{"formula": "Si(001)-(2×1) with all other surface sites capped by Br", "case": "reaction SiH2Cl2(g) → SiH2Cl* + Cl* (dissociative adsorption) at the two atoms of one dimer (bare Si and bare Si), 2.36 nm² cell", "xc": "transition-state theory on RPBE//r2SCAN+rVV10", "remark": "r2SCAN+rVV10 missed its lab check on barriers", "common logarithm of the barrier-crossing frequency per free site, in s⁻¹, from the gas at 1 Torr and 400 °C": -2.1, "common logarithm of the barrier-crossing frequency per free site, in s⁻¹, from the gas at 1 Torr and 600 °C": -1.3, "common logarithm of the barrier-crossing frequency per free site, in s⁻¹, from the gas at 1 Torr and 800 °C": -0.7, "common logarithm of the barrier-crossing frequency per free site, in s⁻¹, from the gas at 1 Torr and 1000 °C": -0.3}
{"formula": "clean GaAs(001)(2×4)-β2", "case": "reaction H2S(g) → SH* + H* (dissociative adsorption; SH goes to the Ga atom and H to the As atom) at a threefold atom at the trench's edge and the dimer atom that it bears (bare Ga and bare As), 2.55 nm² cell", "xc": "transition-state theory on rev-vdW-DF2//r2SCAN+rVV10", "remark": "r2SCAN+rVV10 missed its lab check on barriers", "common logarithm of the barrier-crossing frequency per free site, in s⁻¹, from the gas at 1 Torr and 400 °C": 1.8, "common logarithm of the barrier-crossing frequency per free site, in s⁻¹, from the gas at 1 Torr and 550 °C": 1.9, "common logarithm of the barrier-crossing frequency per free site, in s⁻¹, from the gas at 1 Torr and 700 °C": 2.1, "log10[k(400 °C)/s⁻¹], starting from the adsorbed state": 7.8, "log10[k(550 °C)/s⁻¹], starting from the adsorbed state": 8.7, "log10[k(700 °C)/s⁻¹], starting from the adsorbed state": 9.4}
{"formula": "β-Si3N4(0001) surface with 6.0 NH2/nm² and 6.0 NH/nm²", "case": "reaction N-H* + SiH2Cl2 → N-SiH2Cl* + HCl (first ligand exchange), 1.50 nm² cell", "xc": "transition-state theory on rev-vdW-DF2//r2SCAN+rVV10", "remark": "r2SCAN+rVV10 missed its lab check on barriers; the products lie above the transition state; the saddle may be that of another motion", "common logarithm of the barrier-crossing frequency per free site, in s⁻¹, from the gas at 1 Torr and 100 °C": 1.3, "common logarithm of the barrier-crossing frequency per free site, in s⁻¹, from the gas at 1 Torr and 200 °C": 1.0, "common logarithm of the barrier-crossing frequency per free site, in s⁻¹, from the gas at 1 Torr and 300 °C": 0.8, "common logarithm of the barrier-crossing frequency per free site, in s⁻¹, from the gas at 1 Torr and 400 °C": 0.7, "log10[k(100 °C)/s⁻¹], starting from the adsorbed state": 8.7, "log10[k(200 °C)/s⁻¹], starting from the adsorbed state": 9.5}
{"formula": "adsorbate-free Si(001)-(2×1)", "case": "reaction Si3H8(g) → SiH(SiH3)2* + H* (dissociative adsorption; SiH(SiH3)2 goes to the Ge atom and H to the Si atom) at neighbouring atoms of two dimers in one row (bare Si and bare Ge), 2.36 nm² cell", "xc": "transition-state theory on HSE06-D3(BJ)//r2SCAN+rVV10", "remark": "r2SCAN+rVV10 missed its lab check on barriers; a state with two lone dangling bonds may have a lower, spin-polarized form", "common logarithm of the barrier-crossing frequency per free site, in s⁻¹, from the gas at 1 Torr and 400 °C": 3.7, "common logarithm of the barrier-crossing frequency per free site, in s⁻¹, from the gas at 1 Torr and 600 °C": 3.0, "common logarithm of the barrier-crossing frequency per free site, in s⁻¹, from the gas at 1 Torr and 800 °C": 2.7, "common logarithm of the barrier-crossing frequency per free site, in s⁻¹, from the gas at 1 Torr and 1000 °C": 2.5, "log10[k(400 °C)/s⁻¹], starting from the adsorbed state": 8.4, "log10[k(600 °C)/s⁻¹], starting from the adsorbed state": 9.3}
{"formula": "Ge(110):H (1 H per top Ge)", "case": "etch step (*Ge)(*GeH)2GeH + HF(g) → (*Ge)(*GeH)2GeF + H2(g) (HF replacing H), 1.36 nm² cell", "xc": "transition-state theory on HSE06-D3(BJ)//r2SCAN+rVV10", "remark": "r2SCAN+rVV10 missed its lab check on barriers", "log10 of the elementary-step rate per free surface site in s⁻¹ from the gas at p = 1 Torr and T = 25 °C": -20.1, "log10 of the elementary-step rate per free surface site in s⁻¹ from the gas at p = 1 Torr and T = 250 °C": -10.0, "log10 of the elementary-step rate per free surface site in s⁻¹ from the gas at p = 1 Torr and T = 600 °C": -4.5, "log base 10 of the per-second reaction rate constant of the adsorbed species at 25 °C": -13.6}
{"formula": "α-quartz SiO2(0001) with a geminal silanol density of 9.7 × 10^14 OH/cm²", "case": "etch step (*O)2Si(OH)2 + HF(g) → (*O)SiF(OH)2 + *OH (HF breaking the Si-O back bond), 1.44 nm² cell", "xc": "transition-state theory on RPBE//r2SCAN+rVV10", "remark": "r2SCAN+rVV10 missed its lab check on barriers", "log10 of the gas-surface reaction rate per open site in s⁻¹ at 1 Torr and 25 °C, gas phase as the initial state": -22.4, "log10 of the gas-surface reaction rate per open site in s⁻¹ at 1 Torr and 250 °C, gas phase as the initial state": -11.8, "log10 of the gas-surface reaction rate per open site in s⁻¹ at 1 Torr and 600 °C, gas phase as the initial state": -6.1, "log10 of the kinetic constant in s⁻¹ for the adsorbed molecule passing over the barrier at 25 °C": -16.3, "log10 of the kinetic constant in s⁻¹ for the adsorbed molecule passing over the barrier at 250 °C": -3.9}
{"formula": "bilayer-stepped 4H-SiC(0001), otherwise H-saturated", "case": "reaction SiCl3CH3(g) → SiCl2CH3* + Cl* (dissociative adsorption; SiCl2CH3 goes to the C atom and Cl to the Si atom) at an atom of a step's edge and the lower terrace's nearest (bare C and bare Si), 2.62 nm² cell", "xc": "transition-state theory on HSE06-D3(BJ)//r2SCAN+rVV10", "remark": "r2SCAN+rVV10 missed its lab check on barriers", "common logarithm of the barrier-crossing frequency per free site, in s⁻¹, from the gas at 1 Torr and 1100 °C": 2.9, "common logarithm of the barrier-crossing frequency per free site, in s⁻¹, from the gas at 1 Torr and 1350 °C": 2.6, "common logarithm of the barrier-crossing frequency per free site, in s⁻¹, from the gas at 1 Torr and 1600 °C": 2.4, "log10[k(1100 °C)/s⁻¹], starting from the adsorbed state": 11.5, "log10[k(1350 °C)/s⁻¹], starting from the adsorbed state": 11.6, "log10[k(1600 °C)/s⁻¹], starting from the adsorbed state": 11.6}
{"formula": "α-AlF3(01-12) at the pentacoordinated surface site", "case": "ligand transfer F* + GeCl4 → Cl* + GeFCl3, which hands Cl to a top Al atom (originally bonded to 5 F), 1.92 nm² cell", "xc": "transition-state theory on rev-vdW-DF2//r2SCAN+rVV10", "remark": "r2SCAN+rVV10 missed its lab check on barriers; a lower path may exist; the products lie above the transition state", "log10 of the gas-surface reaction rate per open site in s⁻¹ at 1 Torr and 150 °C, gas phase as the initial state": 0.2, "log10 of the gas-surface reaction rate per open site in s⁻¹ at 1 Torr and 250 °C, gas phase as the initial state": 0.2, "log10 of the gas-surface reaction rate per open site in s⁻¹ at 1 Torr and 350 °C, gas phase as the initial state": 0.3, "log10 of the kinetic constant in s⁻¹ for the adsorbed molecule passing over the barrier at 150 °C": 6.2, "log10 of the kinetic constant in s⁻¹ for the adsorbed molecule passing over the barrier at 250 °C": 7.3, "log10 of the kinetic constant in s⁻¹ for the adsorbed molecule passing over the barrier at 350 °C": 8.0}
{"formula": "bare (001) surface of monoclinic HfO2", "case": "etch step CHF3(g) → CHF2 (on 1 Hf and 1 O) + F (on 2 Hf) (CHF3 breaking its C-F bond), 1.06 nm² cell", "xc": "transition-state theory on rev-vdW-DF2//r2SCAN+rVV10", "remark": "not checked against measurements; the surface is metastable, as it has a lower form", "log10 of the gas-surface reaction rate per open site in s⁻¹ at 1 Torr and 25 °C, gas phase as the initial state": -0.1, "log10 of the gas-surface reaction rate per open site in s⁻¹ at 1 Torr and 250 °C, gas phase as the initial state": 0.7, "log10 of the gas-surface reaction rate per open site in s⁻¹ at 1 Torr and 600 °C, gas phase as the initial state": 1.4, "log10 of the kinetic constant in s⁻¹ for the adsorbed molecule passing over the barrier at 25 °C": 3.9, "log10 of the kinetic constant in s⁻¹ for the adsorbed molecule passing over the barrier at 250 °C": 7.7, "log10 of the kinetic constant in s⁻¹ for the adsorbed molecule passing over the barrier at 600 °C": 9.8}
{"formula": "hydroxylated α-Al2O3 substrate, (0001) face, bridging OH site density 15.3 nm⁻²", "case": "reaction O-Hf(NEtMe)3* + H2O → O-Hf(NEtMe)2(OH)* + HNEtMe (co-reactant's ligand exchange; following O-H* + Hf(NEtMe)4 → O-Hf(NEtMe)3* + HNEtMe; the grafted Hf is bonded to one O and two OH of the surface), 1.37 nm² cell", "xc": "transition-state theory on ωB97M-V//r2SCAN+rVV10", "remark": "r2SCAN+rVV10 missed its lab check on barriers", "common logarithm of the barrier-crossing frequency per free site, in s⁻¹, from the gas at 1 Torr and 100 °C": -1.9, "common logarithm of the barrier-crossing frequency per free site, in s⁻¹, from the gas at 1 Torr and 200 °C": -1.0, "common logarithm of the barrier-crossing frequency per free site, in s⁻¹, from the gas at 1 Torr and 300 °C": -0.3, "common logarithm of the barrier-crossing frequency per free site, in s⁻¹, from the gas at 1 Torr and 400 °C": 0.2, "log10[k(100 °C)/s⁻¹], starting from the adsorbed state": 1.0, "log10[k(200 °C)/s⁻¹], starting from the adsorbed state": 3.5}